Computed values

HSE06 hybrid DFT predicts that InBPSb [P2221, orthorhombic] has a calculated band gap of 0.00 eV. HSE06 hybrid DFT gives CrRh2Se4 [C2/m, monoclinic] (FM configuration) a calculated band gap of 0.00 eV.